First-principles data

At the DFT-HSE06 level, a complex of H in an interstitial position and Ge incorporated on the Y sublattice in cubic Y₂O₃ (lowest-energy configuration for each charge state) (remark: the pair may not be bound; not checked against measurements) shows a V_rel (q = -2, EF = VBM) of 11.0 Å3, a defect relaxation volume in charge state -2 at EF = E_CBM of 1.7 Å3, a lowest (most negative or least positive) strain derivative of the formation energy among defect orientations, (001) biaxial tension, charge state -2, Fermi level at the valence band maximum of -126 meV/%, a (dE_f/dε_∥)_max over orientations, (001) biaxial strain, tension positive, q = -2, EF = E_VBM of -87 meV/%, a rate of change of the formation energy with uniaxial-stress tensile strain along [110], q = -2, Fermi energy at the valence band edge, lowest value over orientations of -77 meV/% and a maximum strain derivative of the defect formation energy over orientations, uniaxial tension along [110], charge state -2, Fermi level at the VBM of 7 meV/%.
According to HISS, Au on Zn's site in zinc-blende ZnSe (F-43m) (net spin 1 μB at charge 0 and 0 μB at charge -1) (remark: this method missed its lab check) has a (-/0) CTL above the VBM of 0.83 eV and a (-/0) CTL below the CBM of 2.03 eV. Experiment gives ZnSe (F-43m) a defect level above the valence band of 550 meV (for Au, acceptor, approximate value, photoluminescence) and a defect level above the valence band of 550 meV (for Au, acceptor, approximate value, unstrained ZnSe).
According to DFT-HSE06, Rh on Ga's site in zinc-blende GaAs (F-43m) (remark: unreliable, as a larger cell changes the relaxation energy greatly) has a reorganisation energy λ for hole capture by a centre of charge -1 of 0.21 eV.
At the r²SCAN+rVV10 on rev-vdW-DF2 geometries level, an ordered monolayer of the aminosilane C11H19NSi (O-H* + R-SiMe2(NMe2) → O-SiMe2R* + HNMe2, R = benzyl) on OH-saturated 4H-SiC(0001), each outermost Si carrying one OH (remark: not checked against measurements; on the hexagonally stacked one of this polytype's two terraces; a small difference, which magnifies errors) shows an energy change per molecule added on taking the packing density from 2.04 to 2.44 per nm² (negative if energy is released) of 0.5 eV and an energy change per molecule added on taking the packing density from 2.44 to 3.05 per nm² (negative if energy is released) of -1.1 eV.